Computed values

When MnIrCoAl in P4/nmm (+2.4% uniaxial strain along [001], other dimensions held) is calculated with PBEsol, the density of states within about 0.2 eV of the Fermi level is 0.670 states/eV per atom, the spin polarisation near the Fermi level is 83.40 %, the largest spin moment on one atom is 3.038 μB, the orbital moment of the most magnetic element is 0.050 μB, the energy relative to the unstrained cell is 6.226 meV/atom and the uniaxial stress, positive in tension is 6.665 GPa.

When tetragonal ZrY2O2 in I4/mmm is calculated with PBEsol, the energy of formation is -2.02 eV per atom.

When monoclinic TeBr3 in Cm is calculated with r²SCAN+D3(BJ), the volume is 34.3 Å³ per atom.

We ran rVV10 on triclinic C8H10FNO in P-1 and found that its volume is 8.5 Å³ per atom.

We ran r2SCAN on InGa3Al3Sb7 in R3m and found that its density is 4.973 g/cm³, its mean distance to the nearest neighbour is 2.674 Å, its lattice constant a is 4.392 Å, its lattice constant c is 75.40 Å and its mean distance from the Sb site to its 4 nearest neighbours is 2.691 Å.

We ran HSE12s+SOC on cubic Bi2PbGa in Fm-3m (remark: without LO-TO splitting) and found that its top optical phonon is 63 cm⁻¹.

When rhombohedral C4Cl3CoO4Si in R3 (pressurized to 4.5 GPa) is calculated with TASK, the calculated band gap is 4.68 eV.

We ran BEEF-vdW on monoclinic Sn8IrPdLa4 in Cm and found that its density of states within about 0.4 eV of the Fermi level is 0.529 states/eV per atom.

We ran LAK on monoclinic ordered NiGe0.5Si0.5 in P21/m and found that its calculated band gap is 0.00 eV.

We ran PBEsol on BaCuSeO6 in P312 and found that its energy of formation is -1.18 eV per atom.

We ran r2SCAN on tetragonal ZnPd2MgSr in I-4m2 and found that its lattice constant a is 4.238 Å, its lattice constant c is 11.55 Å, its density is 6.244 g/cm³ and its mean distance to the nearest neighbour is 2.751 Å.

As measured, Cu4O3 (paramelaconite, I41/amd) has an optical gap of 1.75 eV (298 K, approximate, sputtered film, direct allowed transition assumed, Tauc plot). We ran HSE06 on tetragonal Cu4O3 in I41/amd (-0.8% (110) biaxial strain) (remark: doubtful) and found that its calculated band gap is 1.81 eV.